Calculated properties

## aqueous cleavage of the Si-O bond of Si(OSiH3)(OH)2-OSiH3 (a cluster model of SiO2) by water (helped by NH4⁺), associative pathway, 3 additional explicit waters, etchant concentration 1 mol/L
LC-ωPBE-D3(BJ)/SMD//B3LYP-D4 results
remark: this method missed its lab check; in ωB97M-V/SMD it lies below a neighboring minimum, so is no barrier from that side
Gibbs free energy of the first transition state (Si-O bond formation) relative to the separated reactants at 25 °C: 68.2 kJ/mol
TS3 free energy referenced to the free reactants (H transfer, 25 °C): 81.5 kJ/mol

## the aqueous cleavage of the Si-O bond of Si(OH)3-OGa(OH)2(H2O) (a cluster model of a silicate of Ga) by acid hydrolysis with H3O⁺, 3 further explicit waters, etchant at 1 mol/L, associative path
r²SCAN-D4/SMD//B3LYP-D4 results
remark: this method missed its lab check; in ωB97M-V/SMD it lies below a neighboring minimum, so is no barrier from that side; includes the metal's uptake of water; the metal may hold too few waters; forms with a further bridge, which can be much lower, were left out
Gibbs free energy of the first transition state (Si-O bond formation) relative to the separated reactants at 25 °C: 44.2 kJ/mol